First-principles data

crystal; symmetry; system; theory; remark; result; experiment
monoclinic Mo3S4Se2; Cm; under 4 GPa pressure; r2SCAN+D3(BJ); -; volume 17.5 Å³/atom; -
tetragonal Na2HgSnSe4; I-42m; -; r2SCAN; doubtful; hole mass (harmonic mean over directions) 0.750 m_e; -
tetragonal MgScHf; I4mm; -; MS0; -; "density of states within about 0.2 eV of the Fermi level 0.700 states/eV per atom; mean Fermi velocity 2.995 10⁵ m/s"; -
Li2TlNbO4; I-42m; -; PBEsol; -; mean electron mass 0.58 m_e; -
dimorphite (tetraarsenic trisulfide); -; biaxial ε∥ = +1%, (001) plane; rev-vdW-DF2; -; calculated band gap 1.69 eV; -
monoclinic Cu4BeZnGe2Se6Te2; Pm; biaxial ε∥ = +1.6%, (001) plane; HSE06; -; calculated smallest direct gap 0.435 eV; -
orthorhombic ZnSiP2 (zinc silicon diphosphide); Pna2_1; -0.75% uniaxial strain parallel to [100]; r2SCAN; -; calculated band gap 1.66 eV; unstrained ZnSiP2 (chalcopyrite, I-42d): band gap 2.07 eV
tetragonal BaAl4; I4/mmm; biaxial ε∥ = -0.75%, (001) plane; r2SCAN; -; "lattice constant a 4.525 Å; lattice constant c 11.38 Å; density 3.495 g/cm³; mean distance to the nearest neighbour 2.862 Å; shortest distance from Ba to its first shell of neighbours 3.475 Å; longest distance from Ba to its first shell of neighbours 3.635 Å"; "unstrained BaAl4 (BaAl4 type, I4/mmm): a = 4.566 Å; unstrained BaAl4 (I4/mmm): density 3.54 g/cm³ (X-ray density)"
monoclinic ordered Zr0.25Ti0.75Se3; Cm; +0.5% uniaxial strain parallel to [100]; GFN1-xTB (tight binding); -; density of states within about 0.4 eV of the Fermi level 0.628 states/eV per atom; -
trigonal Ga4NP3; P3m1; +1% uniaxial strain parallel to [1-100]; r2SCAN; -; volume 18.1 Å³/atom; -
orthorhombic Y2Ni8SiGe; Immm; biaxial ε∥ = +1%, (001) plane; PET-MAD-S 1.6 (machine-learned potential); -; "energy relative to the unstrained cell 2.262 meV/atom; mean in-plane stress, positive in tension 2.685 GPa"; -
tetragonal Ba2TiSnO6; P4/mmm; -; r2SCAN; -; "lattice constant a 4.074 Å; lattice constant c 8.114 Å; density 6.624 g/cm³; mean distance to the nearest neighbour 2.172 Å"; -